Task: estimate the ωB97M-V/C-PCM//B3LYP-D4 result for the aqueous cleavage of the Si-H bond of SiH(NH2)2-H (a cluster model of hydrogen-rich nitride or polysilazane) by water (pure water, 3 explicit water molecules added, via the associative pathway) (remark: this method missed its lab check; another path, with a much lower barrier, may be taken instead).
Answer: Gibbs free energy of activation ΔG‡ at 25 °C for the greatest climb from the reactants or any previously reached minimum 76.4 kJ/mol and log10(k_Eyring/s⁻¹) per bond at 25 °C in pure water -0.6

Task: estimate the r²SCAN-D4/SMD//B3LYP-D4 result for ClO⁻ oxidation of the silicon–hydrogen bond of SiF3-H in aqueous medium (1 M etchant, +3 explicit H2O, multi-step oxidation) (remark: this method missed its lab check; only the oxidant's O transfer was searched, and its Cl transfer may be much faster).
Answer: ΔG‡ at 25 °C (maximum rise in G from the reactants or any prior on- or off-path minimum) 28.3 kJ/mol and common logarithm of the transition-state theory (TST) rate per bond per second in 1 molar etchant at 25 °C 7.8

Task: estimate the r²SCAN-D4/SMD//B3LYP-D4 result for the aqueous cleavage of the Si-O bond of Si(OH)F2-OSiH3 (a cluster model of SiO2) by OH⁻ (1 further explicit water, etchant at 1 mol/L, associative path) (remark: this method missed its lab check; with so few waters the barrier may be far off).
Answer: Gibbs free energy of activation ΔG‡ at 25 °C for the greatest climb from the reactants or any previously reached minimum 54.2 kJ/mol and common logarithm of the transition-state theory (TST) rate per bond per second in 1 molar etchant at 25 °C 3.3

Task: estimate the ωB97M-V/SMD//B3LYP-D4 result for the aqueous cleavage of the Al-O bond of Al(OH)2(H2O)-OAl(OH)2(H2O) (a cluster model of Al2O3) by HO2⁻ (keeping its O-O bond) (3 further explicit waters, etchant at 1 mol/L, a path on which the metal first binds the new group) (remark: this method missed its lab check; the metal has fewer neighbors than in many solids, so may react far more easily than its film; the metal may hold too few waters; ωB97M-V's barriers on metals are below measured ones; forms with a further bridge, which can be much lower, were left out).
Answer: Gibbs free energy of activation ΔG‡ at 25 °C for the greatest climb from the reactants or any previously reached minimum 42.0 kJ/mol and common logarithm of the transition-state theory (TST) rate per bond per second in 1 molar etchant at 25 °C 5.4

Task: estimate the ωB97M-V/SMD//B3LYP-D4 result for HF2⁻-induced Si-H bond rupture in the SiH2(CH3)-H cluster of hydrogen-rich SiC or SiCO in water (3 extra explicit H2O, [etchant] = 1 M, associative pathway) (remark: this method missed its lab check).
Answer: Gibbs free energy of activation ΔG‡ at 25 °C for the greatest climb from the reactants or any previously reached minimum 80.1 kJ/mol, common logarithm of the transition-state theory (TST) rate per bond per second in 1 molar etchant at 25 °C -1.2 and log_10 of the second-order transition-state theory rate constant per bond in M⁻¹ s⁻¹ (25 °C, dilute limit) -1.2

Q: What does LC-ωPBE-D3(BJ)/SMD//B3LYP-D4 give for the cleavage of the Si–Si bond in the Si cluster model Si(OH)3-SiH2F by aqueous OH⁻ (3 extra explicit H2O, [etchant] = 1 M, associative pathway) (remark: this method missed its lab check)?
A: The Gibbs free energy of activation ΔG‡ at 25 °C for the greatest climb from the reactants or any previously reached minimum is 52.2 kJ/mol and the common logarithm of the transition-state theory (TST) rate per bond per second in 1 molar etchant at 25 °C is 3.6.

Q: What does PBE0-D3(BJ)/SMD//B3LYP-D4 give for the OH⁻-mediated cleavage of the Si–N bond in the Si-rich SiN_x cluster Si(SiH3)3–NHSiH3 in aqueous solution (3 extra explicit H2O, [etchant] = 1 M, associative pathway) (remark: this method missed its lab check; ωB97M-V's Si-N barriers are far below those from measured etch rates)?
A: The Gibbs free energy of activation ΔG‡ at 25 °C for the greatest climb from the reactants or any previously reached minimum is 65.3 kJ/mol and the common logarithm of the transition-state theory (TST) rate per bond per second in 1 molar etchant at 25 °C is 1.4.

Task: estimate the r²SCAN-D4/SMD//B3LYP-D4 result for the aqueous cleavage of the Ta-O bond of TaO(OH)2-OTaO(OH)2 (a cluster model of Ta2O5) by H3PO4 (2 further explicit waters, etchant at 1 mol/L, a path on which the metal first binds the new group) (remark: this method missed its lab check; a lower path may exist; the metal has fewer neighbors than in many solids, so may react far more easily than its film; the metal may hold too few waters; ωB97M-V's barriers on metals are below measured ones; forms with a further bridge, which can be much lower, were left out).
Answer: Gibbs free energy of activation ΔG‡ at 25 °C for the greatest climb from the reactants or any previously reached minimum 71.3 kJ/mol and common logarithm of the transition-state theory (TST) rate per bond per second in 1 molar etchant at 25 °C 0.3

Q: What does LC-ωPBE-D3(BJ)/SMD//B3LYP-D4 give for aqueous Si-Ge scission with HF as the etching species (SiH2(GeH3)-GeH3 cluster for SiGe) (6 extra explicit H2O, [etchant] = 1 M, associative pathway) (remark: this method missed its lab check; rough, as its top isn't a saddle; ωB97M-V's barriers for Ge and SiGe are far above those from measured etch rates)?
A: The Gibbs free energy of activation ΔG‡ at 25 °C for the greatest climb from the reactants or any previously reached minimum is 110.6 kJ/mol and the common logarithm of the transition-state theory (TST) rate per bond per second in 1 molar etchant at 25 °C is -6.6.

Q: What does ωB97M-V/C-PCM//B3LYP-D4 give for the oxidation of the silicon model compound Si(SiH3)3–H at the Si–H bond with HO2⁻ in water (multi-step oxidation in 1 M etchant, no added explicit water molecules) (remark: this method missed its lab check; B3LYP-D4 and ωB97M-V disagree, so the saddle may be misplaced; probably too high, as this functional overestimates saddles with a long O-O bond; with so few waters the barrier may be far off)?
A: The Gibbs free energy of activation ΔG‡ at 25 °C for the greatest climb from the reactants or any previously reached minimum is 80.1 kJ/mol and the common logarithm of the transition-state theory (TST) rate per bond per second in 1 molar etchant at 25 °C is -1.2.

Task: estimate the PBE0-D3(BJ)/SMD//B3LYP-D4 result for aqueous Si-N bond scission in Si(NH2)F2-NHSiH3 (a cluster representing silicon nitride) by H3PO4 in the presence of H3O⁺ (associative mechanism, 3 additional explicit waters, preformed etchant complex at 1 mol/L) (remark: this method missed its lab check; probably overstates the barrier, as another protonated group would leave first; ωB97M-V's Si-N barriers are far below those from measured etch rates).
Answer: Gibbs free energy of activation ΔG‡ at 25 °C for the greatest climb from the reactants or any previously reached minimum 51.3 kJ/mol and log10 of the reaction rate per bond in 1/s from the Eyring equation at 25 °C with the preassociated etchant complex at 1 M 3.8

Task: estimate the PBE0-D3(BJ)/SMD//B3LYP-D4 result for the B-O bond-breaking step in the acid hydrolysis of borosilicate glass by aqueous H3O⁺ (cluster model B(OH)2-OSi(OH)3) (4 additional explicit water molecules, 1 M etchant, associative pathway, not the lowest path found) (remark: this method missed its lab check; probably too high, as the hydronium must stay beside the bond).
Answer: Gibbs free energy of activation ΔG‡ at 25 °C for the greatest climb from the reactants or any previously reached minimum 62.6 kJ/mol